Simulation summary

## Zr3Zn (space group Pm-3n)
HSE06 hybrid DFT results
computed bandgap energy: 0.00 eV

## Pb3GeS4 (space group R-3m)
mBJ results
computed bandgap energy: 0.89 eV

## zircon-type YVO4
revTPSS results
computed bandgap energy: 3.08 eV
observed: band gap = 3.8 eV

## Sr2Ca2SbBiO (space group I4mm), -1% uniaxial strain along [001]
r2SCAN meta-GGA results
computed bandgap energy: 1.16 eV

## LuCo2Ge2 (space group I4/mmm)
DFT-LDA results
computed bandgap energy: 0.00 eV

## GePb9 (space group R3m)
HISS results
computed bandgap energy: 0.00 eV

## GeSiO4 (space group Cmmm), at p = 8 GPa
HSEsol results
computed bandgap energy: 5.59 eV

## PtIn2 (space group Fm-3m), +0.75% uniaxial strain along [110]
r2SCAN meta-GGA results
computed bandgap energy: 0.00 eV